| compound | system | method | remark | result |
|---|---|---|---|---|
| gaseous YBr | name: yttrium monobromide | CCSD(T)//ωB97X-D3(BJ) | not checked against measurements | vertical ionisation energy (VIE) 6.64 eV; adiabatic ionization energy 6.62 eV; E(neutral) − E(anion) with both at the neutral equilibrium geometry 0.52 eV; EA (adiabatic) 0.67 eV; anion vertical electron detachment energy (VEDE) 0.73 eV |
| gaseous GaCl2(StBu) | name: (tert-butanethiolato)dichlorogallium | PBE0-D3(BJ)//ωB97X-D3(BJ) | not checked against measurements | vertical ionisation energy (VIE) 9.36 eV; adiabatic ionization energy 8.91 eV; EA (adiabatic) 1.48 eV; anion vertical electron detachment energy (VEDE) 2.65 eV |
| gaseous GeH2(NH3) | name: amminedihydridogermanium | PBE0-D3(BJ)//ωB97X-D3(BJ) | not checked against measurements | vertical ionisation energy (VIE) 7.84 eV; adiabatic ionization energy 7.26 eV; adiabatic electron affinity (AEA) with the anion as a loose complex of fragments 0.43 eV; vertical photodetachment energy of the anion (loosely associated fragments) 1.37 eV |
| gaseous ScCl2I | name: dichloroiodoscandium | PBE0-D3(BJ)//ωB97X-D3(BJ) | not checked against measurements | vertical ionisation energy (VIE) 9.92 eV; adiabatic ionization energy 9.59 eV; EA (adiabatic) 2.01 eV |
| gaseous HNC | name: hydrogen isocyanide | r²SCAN-D4//ωB97X-D3(BJ) | this method's mean absolute error is over its lab check's limit | vertical ionisation energy (VIE) 11.92 eV |
| gaseous RuI(CO)3 | name: tricarbonyliodoruthenium | B2GP-PLYP-D3(BJ)//ωB97X-D3(BJ) | not checked against measurements | vertical ionisation energy (VIE) 8.50 eV; adiabatic ionization energy 7.78 eV; EA (adiabatic) 3.29 eV |
| gaseous AlF2 | name: aluminium difluoride | ωB97M-V//ωB97X-D3(BJ) | not checked against measurements | vertical ionisation energy (VIE) 9.45 eV; E(neutral) − E(anion) with both at the neutral equilibrium geometry 1.80 eV; EA (adiabatic) 2.08 eV; anion vertical electron detachment energy (VEDE) 2.37 eV |
| gaseous CaF2 | name: calcium difluoride | r²SCAN-D4//ωB97X-D3(BJ) | not checked against measurements | vertical ionisation energy (VIE) 11.03 eV; adiabatic ionization energy 10.51 eV; E(neutral) − E(anion) with both at the neutral equilibrium geometry 0.58 eV; EA (adiabatic) 0.77 eV; anion vertical electron detachment energy (VEDE) 0.90 eV |
| gaseous AlCl(OtBu) | name: (tert-butoxo)chloroaluminium | ωB97M-V//ωB97X-D3(BJ) | not checked against measurements | vertical ionisation energy (VIE) 8.21 eV; adiabatic ionization energy (rearranged cation) 6.84 eV; E(neutral) − E(anion) with both at the neutral equilibrium geometry 1.47 eV; EA (adiabatic) 2.04 eV; anion vertical electron detachment energy (VEDE) 2.55 eV |
| gaseous RuF2(OH) | name: difluoro(hydroxo)ruthenium | ωB97M-V//ωB97X-D3(BJ) | not checked against measurements | vertical ionisation energy (VIE) 10.41 eV; adiabatic ionization energy 9.80 eV; E(neutral) − E(anion) with both at the neutral equilibrium geometry 2.17 eV |
| gaseous PbBr3 | name: lead tribromide | PBE0-D3(BJ)//ωB97X-D3(BJ) | not checked against measurements | vertical ionisation energy (VIE) 9.36 eV; adiabatic ionization energy (rearranged cation) 8.47 eV; E(neutral) − E(anion) with both at the neutral equilibrium geometry 3.91 eV; EA (adiabatic) 4.45 eV; anion vertical electron detachment energy (VEDE) 4.62 eV |
| gaseous SbO | name: antimony monoxide | CCSD(T)//ωB97X-D3(BJ) | not checked against measurements | vertical ionisation energy (VIE) 7.93 eV; adiabatic ionization energy 7.98 eV; E(neutral) − E(anion) with both at the neutral equilibrium geometry 1.33 eV; EA (adiabatic) 1.46 eV; anion vertical electron detachment energy (VEDE) 1.44 eV |